Simulation summary

An O atom (bonded to 1 In, 2 Ga and 1 Zn; to 1 In and 2 Ga without the defect; 3.67 Å from the defect) at an O vacancy holding one H (charge -1; as H on metal; the missing O was bonded to 1 In, 1 Ga and 2 Zn; nearest metals Ga at 1.9 Å, Zn at 2.1 Å, In at 2.3 Å, Ga at 2.4 Å and Zn at 2.5 Å) in non-crystalline InGaZnO4 formed by cooling at 270 kelvin per picosecond was studied in r2SCAN meta-GGA (remark: such values missed their lab check; a learned potential made the glass; metals trap two of the electrons, and in HSE06 such forms are almost never as stable as charge +1), where its ¹⁷O quadrupolar coupling constant C_Q equals 2.14 MHz and its asymmetry η_Q of the quadrupole coupling tensor equals 0.88.